We ran B2GP-PLYP-D3(BJ)//ωB97X-D3(BJ) on the gas-phase dissociation Ga(OH)(Me-amd)2 → Ga(Me-amd)2 + OH (Me-amd: N,N'-dimethylacetamidinato) (remark: not checked against measurements) and found that its BDE at 0 K is 4.64 eV.

When the removal of one chlorine atom from an isolated TaCl4(OSiH3) molecule to leave TaCl3(OSiH3) is calculated with CCSD(T)//ωB97X-D3(BJ) (remark: not checked against measurements), the BDE at 0 K is 3.85 eV.

We ran r²SCAN-D4//ωB97X-D3(BJ) on the gas-phase dissociation CoCp(CO)(SMe2) → CoCp(SMe2) + CO (remark: not checked against measurements; a ground state's spin is unsure) and found that its BDE at 0 K is 2.00 eV.

We ran PBE0-D3(BJ)//ωB97X-D3(BJ) on the gas-phase dissociation In(NH2)(NHtBu)2 → In(NHtBu)2 + NH2 (remark: not checked against measurements) and found that its BDE at 0 K is 2.87 eV.

We ran B2GP-PLYP-D3(BJ)//ωB97X-D3(BJ) on the gas-phase dissociation LaCl2(OtBu) → LaCl(OtBu) + Cl (remark: not checked against measurements) and found that its BDE at 0 K is 5.24 eV.

When the gas-phase dissociation Si(SiMe3)Cl3 → SiCl3 + SiMe3 is calculated with CCSD(T)//ωB97X-D3(BJ) (remark: not checked against measurements), the BDE at 0 K is 3.62 eV.

When the removal of one chlorine atom from an isolated VCl3(NiPr2) molecule to leave VCl2(NiPr2) is calculated with B2GP-PLYP-D3(BJ)//ωB97X-D3(BJ) (remark: not checked against measurements; spin-contaminated), the BDE at 0 K is 2.69 eV.

We ran ωB97M-V//ωB97X-D3(BJ) on the gas-phase dissociation MnCp(CO)(N2) → Mn(CO)(N2) + Cp (remark: not checked against measurements; a ground state's spin is unsure) and found that its BDE at 0 K is 3.65 eV.

When the gas-phase dissociation CoCp(CO)(thf) → Co(CO)(thf) + Cp (thf: tetrahydrofuran) is calculated with PBE0-D3(BJ)//ωB97X-D3(BJ) (remark: not checked against measurements; a ground state's spin is unsure), the BDE at 0 K is 3.01 eV.

We ran ωB97M-V//ωB97X-D3(BJ) on the gas-phase dissociation MgCp(NHtBu) → Mg(NHtBu) + Cp (remark: not checked against measurements) and found that its BDE at 0 K is 3.68 eV.

When the gas-phase dissociation Ru(NH2)(hfac)(CO)2 → Ru(NH2)(hfac)(CO) + CO (hfac: hexafluoroacetylacetonato) is calculated with ωB97M-V//ωB97X-D3(BJ) (remark: not checked against measurements; a ground state's spin is unsure), the BDE at 0 K is 1.32 eV.

We ran B2GP-PLYP-D3(BJ)//ωB97X-D3(BJ) on Fe(OAc)3(g) dissociating to Fe(OAc)2(g) and OAc(g) (remark: not checked against measurements) and found that its BDE at 0 K is 2.76 eV.

We ran PBE0-D3(BJ)//ωB97X-D3(BJ) on the gas-phase dissociation Pt(CO)3(PMe3) → Pt(CO)3 + PMe3 (remark: not checked against measurements) and found that its BDE at 0 K is 1.34 eV.

We ran PBE0-D3(BJ)//ωB97X-D3(BJ) on the gas-phase dissociation TeH(NEt2) → Te(NEt2) + H (remark: not checked against measurements) and found that its BDE at 0 K is 2.40 eV.

We ran ωB97M-V//ωB97X-D3(BJ) on the gas-phase dissociation Mg(NH2)(NHtBu) → Mg(NH2) + NHtBu (remark: not checked against measurements) and found that its BDE at 0 K is 3.40 eV.

We ran CCSD(T)//ωB97X-D3(BJ) on the gas-phase dissociation CoI(CO)3 → Co(CO)3 + I (remark: not checked against measurements; some of this molecule's thresholds have a large triples correction; a ground state's spin is unsure; spin-contaminated) and found that its BDE at 0 K is 2.37 eV.